Computed values

crystal  symmetry  functional  remark  result
monoclinic Ca3SnPb2Hg3O6Cl6  Cm, no. 8  DFT-HSE06  -  ρ_calc 5.903 g/cm³; mean nearest-neighbor separation 2.360 angstrom; cell length a 12.04 angstrom; b 11.18 angstrom; cell length c 7.704 angstrom; angle β between the conventional lattice vectors a and c 122.0 °
triclinic ordered Li0.5Na0.5PbBr0.5Cl2.5  P1, no. 1  DFT-HSE06  -  ρ_calc 4.141 g/cm³; mean nearest-neighbor separation 2.687 angstrom; cell length a 7.120 angstrom; b 7.200 angstrom; cell length c 7.522 angstrom; mean Cl–neighbor distance (4 nearest neighbors) 2.825 angstrom
orthorhombic Mg4BeZnS4Se2  Amm2, no. 38  DFT-PBEsol  -  ρ_calc 3.654 g/cm³; mean nearest-neighbor separation 2.443 angstrom; cell length a 5.205 angstrom; b 5.209 angstrom; cell length c 15.35 angstrom; mean Zn–neighbor distance (6 nearest neighbors) 2.585 angstrom
orthorhombic CdMgZnO3  Cmc21, no. 36  DFT-PBEsol  -  ρ_calc 5.289 g/cm³; mean nearest-neighbor separation 2.008 angstrom; cell length a 3.366 angstrom; b 17.94 angstrom; cell length c 5.200 angstrom; mean Zn–neighbor distance (4 nearest neighbors) 1.986 angstrom
monoclinic ordered Mg0.25Zn0.75MoO4  C2, no. 5  DFT-HSE06  -  ρ_calc 5.424 g/cm³; mean nearest-neighbor separation 1.842 angstrom; cell length a 9.403 angstrom; b 11.50 angstrom; cell length c 6.752 angstrom; angle β between the conventional lattice vectors a and c 133.8 °
cubic ordered PuSe0.75S0.25  Pm-3m, no. 221  DFT-PBEsol  -  ρ_calc 11.08 g/cm³; mean nearest-neighbor separation 2.857 angstrom; cell length a 5.714 angstrom; mean Se–neighbor distance (6 nearest neighbors) 2.857 angstrom; mean S–neighbor distance (6 nearest neighbors) 2.857 angstrom
cubic Pt3RhAl4  Im-3m, no. 229  DFT-r2SCAN  -  ρ_calc 11.71 g/cm³; mean nearest-neighbor separation 2.637 angstrom; cell length a 6.090 angstrom; mean Rh–neighbor distance (8 nearest neighbors) 2.637 angstrom; mean Pt–neighbor distance (8 nearest neighbors) 2.637 angstrom
monoclinic Sn6Te2Se3  C2, no. 5  DFT-r2SCAN  -  ρ_calc 6.191 g/cm³; mean nearest-neighbor separation 2.891 angstrom; cell length a 6.998 angstrom; b 13.70 angstrom; cell length c 7.333 angstrom; angle β between the conventional lattice vectors a and c 113.3 °
tetragonal NiIn3  P42/mnm, no. 136  DFT-r2SCAN  -  ρ_calc 7.914 g/cm³; mean nearest-neighbor separation 2.618 angstrom; cell length a 6.845 angstrom; cell length c 7.221 angstrom; mean Ni–neighbor distance (9 nearest neighbors) 2.706 angstrom
Sr6Hg4Sn3Ge  C2  DFT-PBEsol  -  ρ_calc 6.723 g/cm³; mean nearest-neighbor separation 3.045 angstrom; cell length a 6.505 angstrom; b 20.55 angstrom; cell length c 6.505 angstrom; angle β between the conventional lattice vectors a and c 93.60 °
Y3IrCuNiAl3  P-6  DFT-r2SCAN  -  ρ_calc 6.446 g/cm³; mean nearest-neighbor separation 2.717 angstrom; cell length a 7.041 angstrom; cell length c 3.973 angstrom; mean Ni–neighbor distance (9 nearest neighbors) 2.820 angstrom; mean Cu–neighbor distance (9 nearest neighbors) 2.883 angstrom
orthorhombic TaNi3Pd3Al  Fmm2, no. 42  DFT-r2SCAN  -  ρ_calc 11.00 g/cm³; mean nearest-neighbor separation 2.615 angstrom; cell length a 7.514 angstrom; b 7.531 angstrom; cell length c 15.01 angstrom; mean Pd–neighbor distance (12 nearest neighbors) 2.662 angstrom
In3AlGaSbAs4  Cm  DFT-r2SCAN  -  ρ_calc 5.261 g/cm³; mean nearest-neighbor separation 2.540 angstrom; cell length a 14.14 angstrom; b 4.249 angstrom; cell length c 10.43 angstrom; angle β between the conventional lattice vectors a and c 119.7 °
monoclinic Cs2Rb2AsI  Cm, no. 8  DFT-r2SCAN  -  ρ_calc 3.148 g/cm³; mean nearest-neighbor separation 3.565 angstrom; average Cs nearest-neighbor distance 3.561 angstrom; average Rb nearest-neighbor distance 3.497 angstrom
monoclinic Mg6Cd2Zn4Te3S9  Pm, no. 6  DFT-PBEsol  -  ρ_calc 3.758 g/cm³; mean nearest-neighbor separation 2.449 angstrom; cell length a 7.024 angstrom; b 4.076 angstrom; cell length c 20.24 angstrom; angle β between the conventional lattice vectors a and c 96.34 °
hexagonal La3MnInS7  P63, no. 173  DFT-HSE06  not the ground state  ρ_calc 4.685 g/cm³; mean nearest-neighbor separation 2.588 angstrom; cell length a 10.21 angstrom; cell length c 6.369 angstrom; mean In–neighbor distance (4 nearest neighbors) 2.447 angstrom
Ti4Cu5Ag7  P-43m  DFT-r2SCAN  -  ρ_calc 8.611 g/cm³; mean nearest-neighbor separation 2.657 angstrom; cell length a 6.247 angstrom; mean Cu–neighbor distance (8 nearest neighbors) 2.687 angstrom; mean Ag–neighbor distance (8 nearest neighbors) 2.720 angstrom
Mg5Se3STe  Cm  DFT-HSE06  -  ρ_calc 4.116 g/cm³; mean nearest-neighbor separation 2.635 angstrom; cell length a 12.28 angstrom; b 5.527 angstrom; cell length c 8.697 angstrom; angle β between the conventional lattice vectors a and c 134.9 °
Mg2Hg2ZnCd3S8  Pm  DFT-HSE06  -  ρ_calc 4.761 g/cm³; mean nearest-neighbor separation 2.468 angstrom; cell length a 7.101 angstrom; b 4.088 angstrom; cell length c 13.53 angstrom; angle β between the conventional lattice vectors a and c 100.1 °
FeNi3  Fmmm  DFT-r2SCAN  -  ρ_calc 8.883 g/cm³; mean nearest-neighbor separation 2.472 angstrom; mean Fe–neighbor distance (12 nearest neighbors) 2.484 angstrom
rhombohedral Rh3InGaS2  R-3m, no. 166  DFT-r2SCAN  -  ρ_calc 7.810 g/cm³; mean nearest-neighbor separation 2.394 angstrom; cell length a 5.639 angstrom; cell length c 12.91 angstrom; mean In–neighbor distance (6 nearest neighbors) 2.788 angstrom; mean Ga–neighbor distance (6 nearest neighbors) 2.698 angstrom
triclinic KSeO4F  P-1, no. 2  DFT-PBEsol  -  ρ_calc 2.949 g/cm³; mean nearest-neighbor separation 1.744 angstrom; cell length a 5.449 angstrom; b 5.954 angstrom; cell length c 7.524 angstrom; mean K–neighbor distance (9 nearest neighbors) 2.922 angstrom
tetragonal Mn2FePdCoNi  I4mm, no. 107  DFT-r2SCAN  -  ρ_calc 8.378 g/cm³; mean nearest-neighbor separation 2.508 angstrom; cell length a 4.103 angstrom; cell length c 18.36 angstrom; mean Ni–neighbor distance (12 nearest neighbors) 2.640 angstrom; mean Co–neighbor distance (12 nearest neighbors) 2.640 angstrom
Bi3SbSeTe5  Imm2  DFT-r2SCAN  -  ρ_calc 7.421 g/cm³; mean nearest-neighbor separation 3.055 angstrom; cell length a 4.357 angstrom; b 6.404 angstrom; cell length c 23.51 angstrom; mean Sb–neighbor distance (6 nearest neighbors) 3.202 angstrom